Simulation summary

## CdSn3O4 (space group Amm2)
r²SCAN+D3(BJ) results
remark: without LO-TO splitting
highest Γ-point phonon frequency: 534 cm^-1

## LaFe2C2 (space group I4/mmm)
MACE-MPA-0 (machine-learned potential) results
elastic stiffness constant C44: 30.61 GPa
Poisson's ratio from the Hill-averaged bulk and shear moduli: 0.327
longitudinal wave speed c_L in a polycrystal: 5.468 km/s
transverse acoustic velocity v_T in polycrystalline form: 2.772 km/s
θ_D from elastic constants: 399.7 K